Calculated properties

Crystal; Symmetry; Case; Functional; Remark; Result
triclinic SrB₂SiS₆; P1; -; evGW0@r2SCAN; -; calculated band gap 4.36 eV
monoclinic Gd₃YO₄F₄; Cm; -; DFT (PBEsol); doubtful; hole mass (harmonic mean over directions) 1.758 m_e
monoclinic Ba₄AsSe₂Cl; P2/m; -; PET-MAD-S 1.6+D3(BJ) (machine-learned potential); -; "shear modulus (Hill average) 21.76 GPa; Young's modulus (Hill average) 54.15 GPa; Poisson's ratio (Hill average) 0.244; longitudinal speed of sound in a polycrystal 3.683 km/s; transverse speed of sound in a polycrystal 2.143 km/s; elastic Debye temperature 214.7 K"
TlSb2O4Br; P4/mmm; -; hybrid DFT (HSE06); -; volume 16.2 Å³/atom
MgZnS2; P3m1; at 2 GPa; DFT (r2SCAN); -; volume 20.5 Å³/atom
tetragonal SrTaIr₂Al intermetallic; I4̄m2; -; DFT-LDA; -; density of states within about 0.2 eV of the Fermi level 0.810 states/eV per atom
hexagonal Ta₄AuSiC₂; P6̄m2; -; HISS; -; volume 14.1 Å³/atom
tetragonal V₅MoNi₂ intermetallic; P4̄m2; -; DFT (r2SCAN); -; volume 12.8 Å³/atom